Q: What does rev-vdW-DF2 give for TaCl₄(ads) → TaCl₃(ads) + Cl(ads) on Si-terminated TaSi₂(101̄2)?
A: The transition-state Ta–Cl bond length for the bond being broken is 3.14 Å, the rigid-slab imaginary frequency at the first-order saddle point, given as a positive number is 23 cm^-1, the q_Bader(ads) at the TS is -1.26 e and the change in forward activation energy on including zero-point energy is 0.00 eV.

Q: What does rev-vdW-DF2 give for the step TaCl₅* + Al* → TaCl₄* + AlCl* on Al₃Ta(110) with Al termination (remark: a lower path, on which other bonds change too, may exist)?
A: The transition-state Ta–Cl bond length for the bond being broken is 3.15 Å, the Cl-Al separation at the saddle point for the nascent bond is 2.68 Å, the rigid-slab imaginary frequency at the first-order saddle point, given as a positive number is 81 cm^-1, the q_Bader(ads) at the TS is -2.07 e and the change in forward activation energy on including zero-point energy is -0.02 eV.

Q: What does rev-vdW-DF2 give for the splitting of surface-bound Ta(HCl)(NH₂)Cl into surface-bound Ta(NH₂)Cl and HCl on the nitrogen-terminated (101̄1) face of the epsilon phase of TaN (remark: a reactant or product has no intact minimum; further bonds break past the saddle)?
A: The transition-state Ta–Cl bond length for the bond being broken is 3.20 Å, the rigid-slab imaginary frequency at the first-order saddle point, given as a positive number is 23 cm^-1, the q_Bader(ads) at the TS is 0.42 e and the change in forward activation energy on including zero-point energy is -0.01 eV.